Calculated properties

Crystal  Space group  Method  Remark  Net moment [μB per atom]
MgBe7Ge8N16  P1  r²SCANh  -  0.00
Ta8Na3N12  P-31m  r2SCAN  the magnetic order is undecided  0.04
Mg8Hg23RhSe32  P-42m  r²SCAN+rVV10  -  0.00
kusachiite (CuBi2O4)  -  r²SCAN+U  -  0.00
Ga2ZnZr  P4/mmm  r2SCAN  -  0.00
Ga2NiSc2  Amm2  r2SCAN  -  0.00
famatinite Cu3SbS4  -  r²SCAN+rVV10  -  0.00
Th3Y4KAs6Te2  P6_3/mmc  r2SCAN  -  0.00
CuCa3LiO6  R-3c  r2SCAN  -  0.00
ZnMg3BaTe5  P2_13  r²SCAN+rVV10  -  0.00
Fr2Si4O9  P6_3/m  r2SCAN  -  0.00
rock-salt LaO  Fm-3m  r2SCAN  -  0.00
OsMoB2  P-6m2  r2SCAN  -  0.00
ordered ZrSiTe0.5Se0.5  P4mm  r²SCAN+rVV10  -  0.00
Cu21IrRh6Mg14  P-1  r2SCAN  -  0.00
Cd26CuSe26Br  F-43m  r2SCAN  -  0.00
TaIrO4  Fdd2  HSE06  -  0.00
Tl2Ba5F12  R-3m  r²SCAN+rVV10  -  0.00
Zn2PtLi  Fm-3m  r²SCAN+rVV10  -  0.00
Ca3Ga3Ge2TaO14  P321  HSE06  -  0.00
GaAuCa  Pnma  r2SCAN  -  0.00
HgBa2Se2  Cmcm  r2SCAN  -  0.00
TcTa11Ge24  C222  r2SCAN  -  0.00
Mo8WRb8Sb6TeO48  C2  r2SCAN  -  0.00